First-principles data

## Si0.5Ge0.5(100)-(2×1), with one H on each dimer atom, then modified (added O: 0.8 per nm²), recoil ejection of SiH from the surface, kick along the outward normal to the group SiH as a whole, which has 1 Si-Si, 1 Si-Ge and 1 Si-O bonds to the surface and whose Si lies 1.38 Å below the highest atom, 1.22 nm² cell at 0 K, one trajectory after a recoil of 11.85 eV
r2SCAN molecular dynamics results
normal kinetic energy of SiH at 74.5 fs: 1.08 eV